When SiH3N(CH3)2 surface species on a CoSi2(111) slab with silicon termination is calculated with optB88-vdW//rev-vdW-DF2 (remark: the same calculation in rev-vdW-DF2 missed its lab check), the adsorption energy (negative if bound) is -1.03 eV and the formation energy (against CH4(g), NH3(g), SiH4(g) and H2(g)) is 0.54 eV. We ran rev-vdW-DF2 on HNMe2 adsorbed on bare Ru(0001) (undissociated, 0.99 molecules/nm²) (remark: the same calculation in r2SCAN+rVV10 missed its lab check) and found that its adsorption energy (negative if bound) is -1.41 eV.